BaHfPt2 in Amm2 by PET-OMAD-S (machine-learned potential) -> formation energy per atom -0.58 eV/atom
CdSSeZn in P3m1, -2.4% uniaxial strain along [0001] by PBEsol -> mean atomic volume 23.3 Å^3/atom
AlAs4GaIn2 in Pm by HSE06 -> computed electronic band gap 0.77 eV
CdMnO2 in C2/m by PET-OMat-S (machine-learned potential) (remark: doubtful) -> mean atomic volume 12.6 Å^3/atom
B2 RuV in Pm-3m by PBEsol -> second-order elastic constant C44 109.6 GPa, Hill-averaged Poisson ratio 0.353, speed of sound (longitudinal, polycrystalline) 6.407 km s⁻¹, transverse wave speed c_T in a polycrystalline solid 3.050 km s⁻¹, elastic Debye temperature θ_D 433.4 K
carbon dioxide in P4_2/mnm by HSE06@PBE -> computed electronic band gap 2.10 eV
CaFH3Hg in Amm2 by PBE+D3(BJ) -> D_calc 5.022 g/cm3, ⟨d_NN⟩ 2.015 angstrom, cell parameter a 3.366 angstrom, b lattice parameter 6.921 angstrom, unit-cell edge length c 7.457 angstrom, average distance from the Ca site to its 6 nearest neighbors 2.246 angstrom
Mn3O8Rh2 in Cmce by PBE+U -> mean atomic volume 11.5 Å^3/atom